Compound  Space group  Case  Theory  Remark  Result
glassy InGaZnO$_4$  -  metal with a share of the trapped electrons at interstitial H (charge -1; with two electrons trapped on metals)  LAK on r2SCAN geometries  such values missed their lab check; a learned potential made the glass; some sites may ionize in a larger cell; some sites aren't minima in HSE06; most sites include a lasting rearrangement of the glass; most sites are probably less stable than at charge +1  absolute ⁶⁷Zn C_Q (mean of 23 sites where that metal is Zn) 23.6 MHz; smallest absolute ⁶⁷Zn quadrupole coupling constant C_Q among 23 sites occupied by Zn 13.1 MHz; max abs(C_Q) of ⁶⁷Zn over 23 sites where the atom is Zn 48.3 MHz; 1σ dispersion in the magnitude of C_Q (e²qQ/h) for ⁶⁷Zn over 23 zinc sites 8.8 MHz; size of the quadrupole coupling C_Q of ⁶⁷Zn (mean over the 19 sites where it's bonded to 3 O) 23.7 MHz; size of the quadrupole coupling C_Q of ⁶⁷Zn (mean over the 3 sites where it's bonded to 4 O) 16.6 MHz
clean Ru(0001)  -  tris(dimethylamino)silane adsorbed on a full inhibitor layer of aniline (bound by aniline → C6H6N* + ½ H2; 1.9 per nm²), 1.57 nm² supercell  transition-state theory on optB88-vdW//r2SCAN+rVV10  not checked against measurements; with estimated vibrations  Arrhenius E$_a$ for molecular desorption at 250 °C 0.94 eV; lg(k$_{des}$/s⁻¹), molecular desorption, T = 150 °C 7.1; lg(k$_{des}$/s⁻¹), molecular desorption, T = 250 °C 9.3; lg(k$_{des}$/s⁻¹), molecular desorption, T = 350 °C 10.7
gas-phase dissociation iPrOH → CH3CHOH + CH3  -  parent molecule: isopropanol  B2GP-PLYP-D3(BJ)//ωB97X-D3(BJ)  not checked against measurements  bond dissociation energy at 0 K 3.55 eV
gas-phase reaction Ru(CO)4(N2) → Ru(CO)3(N2) + CO  -  -  a collision-limit estimate on r2SCAN-D4//PBE0-D3(BJ)  not checked against measurements  log10 of an upper bound on the high-pressure rate constant in s⁻¹ at 200 °C 4.2; log10 of an upper bound on the high-pressure rate constant in s⁻¹ at 300 °C 6.7; log10 of an upper bound on the high-pressure rate constant in s⁻¹ at 400 °C 8.4
single Nb-for-Si substitution in the terminating Co/Si plane of CoSi(100)  -  -  r2SCAN+rVV10 on rescaled rev-vdW-DF2 geometries  the same calculation in rev-vdW-DF2 missed its lab check on pure metals; the slab may have a lower magnetic state; the clean slab may be magnetic  Nb-for-Si substitution energy vs. solid niobium and silicon 1.04 eV
the gas-phase ion-pair formation e⁻ + BCl(OiPr) → B(OiPr)⁺ + Cl⁻ + e⁻  -  -  CCSD(T)//ωB97X-D3(BJ)  not checked against measurements  thermochemical onset at 0 K 8.17 eV
AlAs  F-43m, cubic  Sb on As's site at the intrinsic stacking fault on (111), net charge 0 e  r²SCAN  not checked against measurements  ΔE$_{seg}$ (site adjacent to the fault plane, nearest position, negative = segregation favored) -0.017 eV; Δγ per 1% of sites (dilute random solution estimate) 0.0 mJ/m²
amorphous indium gallium oxide with an atomic In:Ga ratio of 3:1  -  O atom (bonded to 3 In and 1 Ga at 2.00 to 2.22 Å), defect-free, melt-quenched sample 4  r²SCAN  such values missed their lab check; a learned potential made the glass  ¹⁷O quadrupolar coupling constant C_Q 2.96 MHz; electric field gradient asymmetry parameter 0.85
first intermediate in the aqueous cleavage of the Si-O bond of Si(OH)2-O in the ring Si(OH)2O(SiH2O) (a cluster model of strained SiO2) by OH⁻  -  3 further explicit waters, etchant at 1 mol/L, associative path; at this point: adduct  ωB97M-V/SMD//B3LYP-D4  -  Si-O Wiberg bond order (bond to the leaving group) 0.50; central Si atomic charge (IAO) 1.81 e; intrinsic atomic orbital (IAO) charge of the departing oxygen -1.08 e
zincite (ZnO)  -  nearest-neighbor V$_\text{O}$–V$_\text{O}$ pair, lowest formation energy configuration for each q  r²SCAN  the pair may not be bound; its two charges lie on unlike sites or axes; not checked against measurements  trap level E$_t$ − E$_v$ (2+/0) 0.85 eV; rate of change with pressure of E$_T$ − E$_V$ for the (+2/0) level -72 meV/GPa; d[E$_C$ − ε(+2/0)]/dP 82 meV/GPa
amorphous gallium zinc oxide with an atomic Ga:Zn ratio of 1:2  -  O atom (bonded to 1 Ga and 2 Zn; 3.99 Å from the defect) at interstitial H (charge +1; as a hydroxyl; nearest metals Zn at 2.3 Å, Ga at 2.4 Å, Ga at 2.8 Å, Zn at 3.0 Å and Zn at 3.1 Å)  r²SCAN  not checked against measurements; a learned potential made the glass; includes a lasting rearrangement of the glass; without the cell's charged background, about 0.2 eV higher per unit of positive charge; with the core hole its sign may differ  O 1s binding energy shift in the initial-state approximation, relative to the O mean in the pristine film -0.01 eV; initial-state O 1s core-level shift (CLS) from the same atom's binding energy in the pristine structure 0.03 eV
amorphous In-Ga-Zn oxide (In:Ga:Zn = 2:1:1)  -  O atom (bonded to 2 In and 2 Zn; 2.84 Å from the defect) at interstitial H (charge -1; as H on metal; nearest metals Zn at 1.7 Å, In at 1.9 Å, In at 2.6 Å, Zn at 2.7 Å and In at 3.0 Å)  LAK on r2SCAN geometries  such values missed their lab check; a learned potential made the glass; usually not the lowest form at this charge  ¹⁷O quadrupolar coupling constant C_Q -2.28 MHz
α-cristobalite SiO$_2$ (101) with silanol number α$_{OH}$ = 4.9 nm⁻² (single silanols)  -  Hf atom (bonded to 4 O, and to O of the surface) of intact adsorbed Hf(OiPr)4, at a coverage of 0.61/nm²  r2SCAN ΔSCF on r2SCAN+rVV10 geometries  not checked against measurements; at best metastable, as a reacted form is lower; less sure for a transition metal in a compound  core-level Hf 4f7/2 binding-energy shift (relative to Hf bonded to 4 O in gaseous Hf(OiPr)4) 0.10 eV; initial-state part of the Hf 4f7/2 shift (relative to Hf bonded to 4 O in gaseous Hf(OiPr)4) 0.69 eV; final-state (screening) part of the Hf 4f7/2 shift (relative to Hf bonded to 4 O in gaseous Hf(OiPr)4) -0.59 eV
dissociative electron capture by gaseous N$_2$O to give NO⁻ and atomic nitrogen  -  parent molecule: nitrous oxide  ωB97M-V//ωB97X-D3(BJ)  not checked against measurements  thermochemical onset at 0 K 4.77 eV
rock-salt MgO  -  C$_\text{i}$, at the energy minimum of the migration path  r²SCAN  not checked against measurements  isotropic elastic dipole in charge state +4 with the Fermi level at the VBM (positive for lattice expansion) 27.7 eV
gaseous GeCl3(OCH2CF3)⁺  -  doublet, cation of: trichloro(2,2,2-trifluoroethoxy)germane  ωB97X-D3(BJ)  -  net Hirshfeld charge on the Ge atom 0.53 e; Hirshfeld charge per Cl atom -0.01 e; Hirshfeld charge on the 2,2,2-trifluoroethoxo ligand 0.49 e; Hirshfeld spin population on the Ge atom 0.01; lowest Hirshfeld spin population (N$_α$ − N$_β$) on one Cl atom 0.00; maximum Hirshfeld spin population on a single Cl atom 0.01
gaseous CoCl(OH)  -  name: chloro(hydroxo)cobalt  ωB97M-V//ωB97X-D3(BJ)  -  Co 3d component of the MO emptied upon vertical ionization 71 %; Co 4s component of the MO emptied upon vertical ionization 20 %; Cl 3p component of the MO emptied upon vertical ionization 6 %; RMS radius of the vertically ionized orbital 1.1 Å
adsorbed tantalum cluster of 4 atoms on single-layer WSe$_2$  -  most favorable stacked or standing-up configuration  r2SCAN+rVV10  -  d$_{min}$(Ta-Ta) in the cluster 2.49 Å; distance to the nearest surface Se atom 2.57 Å; Bader charge transfer from the cluster to the support (positive when the cluster loses electrons) 1.00 e; net Hirshfeld spin moment of the cluster 0.0 Bohr magnetons; E$_{adh}$, frozen free-cluster reference (positive = bound) 3.03 eV
gas-phase reaction [CoI2]2 → 2 CoI2  -  -  ωB97M-V//PBE0-D3(BJ)  not checked against measurements; spin-contaminated; a ground state's spin is unsure; spin-orbit coupling is treated only roughly  dissociation enthalpy ΔH at 298 K 131.8 kJ/mol; reaction free energy at 298 K and 1 bar 87 kJ/mol; reaction free energy at 500 K and 1 bar 54 kJ/mol; reaction free energy at 700 K and 1 bar 20 kJ/mol
gas-phase dissociative ionization e⁻ + BH3(NMe3) → BH3 + NMe3⁺ + 2 e⁻  -  -  B2GP-PLYP-D3(BJ)//ωB97X-D3(BJ)  not checked against measurements  thermochemical onset at 0 K 9.18 eV
gas-phase ligand exchange Ru(Me-amd)2(CO)2 + SiH2Cl2 → Ru(Me-amd)Cl(CO)2 + SiH2ClN(C(CH3)(NCH3))(CH3)  -  Me-amd: N,N'-dimethylacetamidinate  transition-state theory with Eckart tunneling on PW6B95-D3(BJ)//ωB97X-D3(BJ)  not checked against measurements; overstated, as the saddle lies below the reactants  log10(k$_∞$/cm³ molecule⁻¹ s⁻¹) at 100 °C -18.6; log10(k$_∞$/cm³ molecule⁻¹ s⁻¹) at 200 °C -18.2; log10(k$_∞$/cm³ molecule⁻¹ s⁻¹) at 300 °C -17.8; log10(k$_∞$/cm³ molecule⁻¹ s⁻¹) at 400 °C -17.6
wurtzite-structure Zn$_{0.67}$Mg$_{0.33}$O with 12.5% cation-site occupancy by yttrium and 6.25% charge-compensating metal-site vacancies  -  zero pressure, one Zn$_{23}$Mg$_{16}$Y$_6$O$_{48}$ SQS  PBEsol  the same calculation in r2SCAN+rVV10 missed its lab check  ε$_∞$ perpendicular to c 3.92; electronic dielectric constant along [0001] 3.98
reaction H$_2$O* + Cl* → HCl* + OH* on the Rh(211) surface  -  -  RPBE//rev-vdW-DF2  freeing the products takes more than this barrier; a reactant or product has no intact minimum  activation barrier with respect to the separately adsorbed reactants 1.22 eV
amorphous Al2O3 with 7.2 OH per nm²  -  reaction O-[C4H12NSi]* + Mo(NMe2)4 → O-Mo(NMe2)3* + [C4H12NSi]NMe2 (Mo(NMe2)4 = tetrakis(dimethylamido)molybdenum) at a full inhibitor layer of bis(dimethylamino)dimethylsilane (bound by SiMe2(NMe2)2 + H* → SiC4H12N* + C2H7N; 1.8 per nm²), 1.11 nm² cell  HSE06-D3(BJ)//r2SCAN+rVV10  not checked against measurements; one patch of a glass that a learned potential made; the slab has a lower form  overall energy change of reaction from isolated reactants to isolated products 0.86 eV
aqueous conversion of [Hf(HPO4)(H2O)6]²⁺ (dodecahedral, singlet, ligand bound by 2 phosphoryl O, protonated at phosphoryl O) to [Hf(H2PO4)(OH)(H2O)5]²⁺ (pentagonal bipyramidal, singlet, ligand bound by 1 phosphoryl O, protonated at phosphoryl O ×2)  -  balanced by liquid water; ligand, in any protonation state: phosphate  r2SCAN-D4/SMD//B3LYP-D4 with no outer waters  not checked against measurements  standard Gibbs energy change (ΔG°, 25 °C) 0.5 kJ/mol
breaking of the Si-O bond in a cluster model of SiO$_2$, Si(OSiH$_3$)$_2$F-OSiH$_3$, on reaction with NH$_2$O⁻ in the aqueous phase  -  extra explicit waters: 3, etchant: 1 M, mechanism: associative  r2SCAN-D4/SMD//B3LYP-D4  this method missed its lab check  relative Gibbs energy of the pre-reactive complex (25 °C, separated reactants as zero) 22.8 kJ/mol; Gibbs free energy of the first transition state (Si-O bond formation and H transfer) relative to the separated reactants at 25 °C 41.7 kJ/mol; ΔG for forming the first intermediate, an adduct, from the separate reactants at 25 °C -32.5 kJ/mol; Gibbs energy at 25 °C of the second transition state, where the silicon–oxygen bond forms, referenced to infinitely separated reactants 7.1 kJ/mol; ΔG of the second intermediate vs. separated reactants (adduct, 25 °C) -8.1 kJ/mol; ΔG(TS3, Si–O cleavage) vs. separated reactants at 25 °C 18.7 kJ/mol
amorphous mixed oxide of indium, gallium and zinc in the atomic proportions 1:1:4  -  O atom (bonded to 2 In and 2 Zn; 3.70 Å from the defect) at interstitial H (charge -1; as a hydroxyl; nearest metals Zn at 2.4 Å, Zn at 2.5 Å, Ga at 2.5 Å, Ga at 2.8 Å and In at 3.2 Å)  r²SCAN  such values missed their lab check; a learned potential made the glass; it may ionize in a larger cell; metals trap two of the electrons, and in HSE06 such forms are almost never as stable as charge +1; includes a lasting rearrangement of the glass; the sign means little, as η is near 1  ¹⁷O quadrupolar coupling constant C_Q -2.43 MHz; electric field gradient asymmetry parameter 0.97
amorphous mixed oxide of indium, gallium and zinc in the atomic proportions 1:3:6  -  O atom (bonded to 1 Ga and 3 Zn; 3.90 Å from the defect) at interstitial H (charge +1; as a hydroxyl; nearest metals Zn at 2.5 Å, Zn at 2.5 Å, Zn at 2.5 Å, In at 2.6 Å and Zn at 3.1 Å)  r²SCAN  such values missed their lab check; a learned potential made the glass  ¹⁷O quadrupolar coupling constant C_Q 3.94 MHz; electric field gradient asymmetry parameter 0.14
gas-phase dissociation InEt(hmds)⁻ → In(hmds)⁻ + C2H5  -  hmds: bis(trimethylsilyl)amido  ωB97M-V//ωB97X-D3(BJ)  not checked against measurements  ΔE$_{diss}$(0 K) 2.13 eV
H on O's site in a stack of orthorhombic Hf0.5Zr0.5O2 between TiN(111) electrodes with 5.6 more O per nm²  -  8.0 Å from the electrode's outer plane at interface 1, in the orthorhombic Hf0.5Zr0.5O2, at a site bonded to 2 Hf + 1 Zr, 6.3×10¹³ per cm²  LAK  one site in one model; the defect moves or rebonds away from this site; includes another atom's leaving its site; the oxide holds a little charge at the Fermi level  defect charge state q at the Fermi level of the electrode -1 e
[Co(C$_2$H$_3$N$_3$)(H$_2$O)$_5$]3+ in water  -  octahedral, singlet, ligand bound by 1 ring N, protonated at ring N; ligand, in any protonation state: 1,2,4-triazole  B3LYP-D4/C-PCM with no outer waters  -  harmonic frequency of the highest-energy normal mode 3764 cm-1
gaseous SnCl3(NHMe2)  -  name: trichloro(dimethylamine)tin  ωB97M-V//ωB97X-D3(BJ)  not checked against measurements  adiabatic electron affinity EA_ad 3.40 eV